Calculated properties

When interstitial hydrogen in cubic diamond (carbon) (charge 0, spin 1/2, about D3d symmetry, nucleus: C with 1 H at 1.13 Å and 3 C at 1.48 to 1.49 Å, with the most spin, mean of 2 alike) is calculated with PBEsol on HSE06 geometries, the isotropic ¹³C hyperfine coupling a is 92.6 MHz, the axial ¹³C hyperfine coupling b (A∥ = a + 2b) is 47.0 MHz and the net spin on the atom (in its Voronoi cell) is 0.305 electrons.